{"compound": "tin incorporated at one Al lattice site 4.7 Å beneath the Al-terminated (001) surface of CuAl2 (θ)", "method": "RPBE on rescaled rev-vdW-DF2 geometries", "remark": "the same calculation in rev-vdW-DF2 missed its lab check on pure metals", "substitution energy (Sn taken from solid α-Sn, Al returned to solid Al) [eV]": 0.78}
{"compound": "I_Rh in the first atomic plane of stepped Rh(211)", "system": "optimized geometry has I off its nominal site", "method": "rev-vdW-DF2", "remark": "this method missed its lab check on pure metals", "substitution energy (I taken from gaseous HI minus ½ H2, Rh returned to solid Rh) [eV]": -2.16, "segregation energy (from the like site 4.5 Å deep, negative if this site is favored) [eV]": -4.51}
{"compound": "single Ta_Ru defect on a site 3.9 Å under the stepped (10-15) surface of Ru", "method": "rev-vdW-DF2", "remark": "this method missed its lab check on pure metals", "substitution energy (Ta taken from solid Ta, Ru returned to solid Ru) [eV]": -0.88}
{"compound": "substitutional Cu at a site 2.2 Å below the W(110) surface", "method": "rev-vdW-DF2", "remark": "this method missed its lab check on pure metals", "substitution energy (Cu taken from solid Cu, W returned to solid W) [eV]": 1.43, "segregation energy (from the like site 4.4 Å deep, negative if this site is favored) [eV]": -0.04}
{"compound": "N in place of one Si atom 2.8 Å below the Si/Ti-terminated C54-TiSi2(131) surface", "system": "axes a < b < c, N relaxes off the site", "method": "RPBE on rescaled rev-vdW-DF2 geometries", "remark": "the same calculation in rev-vdW-DF2 missed its lab check on pure metals", "substitution energy (N taken from gaseous NH3 minus 3/2 H2, Si returned to solid Si) [eV]": 2.60, "segregation energy (from the like site 4.6 Å deep, negative if this site is favored) [eV]": -0.38}
{"compound": "Al/Co-terminated CoAl(110) with one Al atom 4.1 Å below the surface replaced by Zn", "method": "RPBE on rescaled rev-vdW-DF2 geometries", "remark": "the same calculation in rev-vdW-DF2 missed its lab check on pure metals", "substitution energy (Zn taken from solid Zn, Al returned to solid Al) [eV]": 1.21}
{"compound": "F substituting for one Si atom at a depth of 0.5 Å in Si-terminated tetragonal MoSi2(112)", "system": "optimized geometry has F off its nominal site", "method": "RPBE on rescaled rev-vdW-DF2 geometries", "remark": "the same calculation in rev-vdW-DF2 missed its lab check on pure metals; metastable, as a structure with a displaced host atom lies lower", "substitution energy (F taken from gaseous HF minus ½ H2, Si returned to solid Si) [eV]": 0.08, "segregation energy (from the like site 4.4 Å deep, negative if this site is favored) [eV]": -3.69}
{"compound": "sulfur replacing one silicon atom in the topmost atomic plane of the cobalt/silicon-terminated (100) surface of CoSi", "system": "optimized geometry has S off its nominal site", "method": "r2SCAN+rVV10 on rescaled rev-vdW-DF2 geometries", "remark": "the same calculation in rev-vdW-DF2 missed its lab check on pure metals; the slab may have a lower magnetic state; the clean slab may be magnetic", "substitution energy (S taken from gaseous H2S minus H2, Si returned to solid Si) [eV]": -0.08}
{"compound": "Mo in place of one Sc atom 4.9 Å below the Al/Sc-terminated Al3Sc(111) surface", "method": "r2SCAN+rVV10 on rescaled rev-vdW-DF2 geometries", "remark": "the same calculation in rev-vdW-DF2 missed its lab check on pure metals", "substitution energy (Mo taken from solid Mo, Sc returned to solid Sc) [eV]": 1.44}
{"compound": "B_Si in RhSi(011) (MnP type, Si termination, depth 4.2 Å)", "system": "axis convention b < a < c", "method": "r2SCAN+rVV10 on rescaled rev-vdW-DF2 geometries", "remark": "the same calculation in rev-vdW-DF2 missed its lab check on pure metals", "substitution energy (B taken from gaseous BH3 minus 3/2 H2, Si returned to solid Si) [eV]": 0.94}
{"compound": "substitutional N at a site 1.2 Å below the Cu(110) surface", "system": "optimized geometry has N off its nominal site", "method": "rev-vdW-DF2", "remark": "this method missed its lab check on pure metals; metastable, as a structure with a displaced host atom lies lower", "substitution energy (N taken from gaseous NH3 minus 3/2 H2, Cu returned to solid Cu) [eV]": 2.28, "segregation energy (from the like site 3.7 Å deep, negative if this site is favored) [eV]": -1.21}
{"compound": "one O-for-Si substitution 4.6 Å deep in NiSi2(111) with Si termination", "system": "optimized geometry has O off its nominal site", "method": "BEEF-vdW on rescaled rev-vdW-DF2 geometries", "remark": "the same calculation in rev-vdW-DF2 missed its lab check on pure metals", "substitution energy (O taken from gaseous H2O minus H2, Si returned to solid Si) [eV]": 1.61}
{"compound": "Ni in place of one Si atom 3.1 Å below the Ni-terminated δ-Ni2Si(100) surface", "system": "axis convention b < a < c", "method": "BEEF-vdW on rescaled rev-vdW-DF2 geometries", "remark": "the same calculation in rev-vdW-DF2 missed its lab check on pure metals; the clean slab may be magnetic", "substitution energy (Ni taken from ferromagnetic solid Ni, Si returned to solid Si) [eV]": 1.97}
{"compound": "Ru on W's site in amorphous Ru46W28N26", "system": "mean over sites", "method": "RPBE on r2SCAN geometries", "remark": "not checked against measurements; a learned potential made the glass; only 2 sites gave a value", "substitution energy (against bulk Ru and bulk W) [eV]": 0.83}
{"compound": "O in place of one W atom 3.1 Å below the Si-terminated tetragonal WSi2(112) surface", "system": "O relaxes off the site", "method": "BEEF-vdW on rescaled rev-vdW-DF2 geometries", "remark": "the same calculation in rev-vdW-DF2 missed its lab check on pure metals", "substitution energy (O taken from gaseous H2O minus H2, W returned to solid W) [eV]": 2.70, "segregation energy (from the like site 5.1 Å deep, negative if this site is favored) [eV]": -0.80}
{"compound": "Si/Ti-terminated TiSi(210) with one Si atom 5.0 Å below the surface replaced by O", "system": "axes b < c < a", "method": "RPBE on rescaled rev-vdW-DF2 geometries", "remark": "the same calculation in rev-vdW-DF2 missed its lab check on pure metals", "substitution energy (O taken from gaseous H2O minus H2, Si returned to solid Si) [eV]": 1.04}
{"compound": "single P_Mo defect on a site 0.7 Å under the stepped (321) surface of Mo", "method": "r2SCAN+rVV10 on rescaled rev-vdW-DF2 geometries", "remark": "the same calculation in rev-vdW-DF2 missed its lab check on pure metals", "substitution energy (P taken from gaseous PH3 minus 3/2 H2, Mo returned to solid Mo) [eV]": -1.92, "segregation energy (from the like site 4.0 Å deep, negative if this site is favored) [eV]": -2.02}
{"compound": "substitutional O at a site 2.3 Å below the Pd(111) surface", "system": "optimized geometry has O off its nominal site", "method": "RPBE on rescaled rev-vdW-DF2 geometries", "remark": "the same calculation in rev-vdW-DF2 missed its lab check on pure metals", "substitution energy (O taken from gaseous H2O minus H2, Pd returned to solid Pd) [eV]": 3.27, "segregation energy (from the like site 4.5 Å deep, negative if this site is favored) [eV]": -0.24}
{"compound": "B in place of one Ru atom 4.3 Å below the Al-terminated RuAl(100) surface", "system": "B relaxes off the site", "method": "BEEF-vdW on rescaled rev-vdW-DF2 geometries", "remark": "the same calculation in rev-vdW-DF2 missed its lab check on pure metals", "substitution energy (B taken from gaseous BH3 minus 3/2 H2, Ru returned to solid Ru) [eV]": 1.49}
{"compound": "Cu substituting for one Co atom at a depth of 3.8 Å in Si-terminated CoSi2(111)", "method": "BEEF-vdW on rescaled rev-vdW-DF2 geometries", "remark": "the same calculation in rev-vdW-DF2 missed its lab check on pure metals; the thin clean slab is slightly more stable with its upper planes slid", "substitution energy (Cu taken from solid Cu, Co returned to ferromagnetic solid Co) [eV]": 1.45}
{"compound": "Br in place of one Si atom 3.3 Å below the Ni/Si-terminated NiSi(010) surface", "system": "axes b < a < c", "method": "rev-vdW-DF2", "remark": "this method missed its lab check on pure metals", "substitution energy (Br taken from gaseous HBr minus ½ H2, Si returned to solid Si) [eV]": 3.04, "segregation energy (from the like site 5.0 Å deep, negative if this site is favored) [eV]": -0.06}
{"compound": "F in place of one Si atom 2.7 Å below the Si-terminated IrSi(011) surface", "system": "axes b < a < c", "method": "r2SCAN+rVV10 on rescaled rev-vdW-DF2 geometries", "remark": "the same calculation in rev-vdW-DF2 missed its lab check on pure metals", "substitution energy (F taken from gaseous HF minus ½ H2, Si returned to solid Si) [eV]": 5.02, "segregation energy (from the like site 4.5 Å deep, negative if this site is favored) [eV]": 0.59}
{"compound": "Al/Ni-terminated NiAl(110) with one Al atom 4.2 Å below the surface replaced by O", "system": "optimized geometry has O off its nominal site", "method": "BEEF-vdW on rescaled rev-vdW-DF2 geometries", "remark": "the same calculation in rev-vdW-DF2 missed its lab check on pure metals", "substitution energy (O taken from gaseous H2O minus H2, Al returned to solid Al) [eV]": 3.61}
{"compound": "single Pt_Ir defect on a site 2.2 Å under the stepped (211) surface of Ir", "method": "BEEF-vdW on rescaled rev-vdW-DF2 geometries", "remark": "the same calculation in rev-vdW-DF2 missed its lab check on pure metals", "substitution energy (Pt taken from solid Pt, Ir returned to solid Ir) [eV]": 0.22, "segregation energy (from the like site 4.6 Å deep, negative if this site is favored) [eV]": -0.07}